Compound	Symmetry	Case	Method	Principal ¹⁷O hyperfine value (smallest in size) [MHz]	Principal ¹⁷O hyperfine value (middle in size) [MHz]	Principal ¹⁷O hyperfine value (largest in size) [MHz]	Core-polarization part of the isotropic ¹⁷O hyperfine coupling [MHz]
α-Al2O3	R-3c	N on O's site next to interstitial Cu, charge +3, spin 3/2, about C1 symmetry, nucleus: O with 4 Al at 1.85 to 1.98 Å, 2.58 Å from the atom with the most spin	hybrid DFT (HSE06)	-1.28	-1.41	-12.3	2.81
monoclinic HfO2	-	Zr replacing Hf adjacent to Y replacing Hf, charge 0, spin 1/2, about C1 symmetry, nucleus: O with 2 Hf at 2.14 to 2.16 Å and 1 Y at 2.37 Å, with the most spin	hybrid DFT (HSE06)	74.2	74.7	-281	100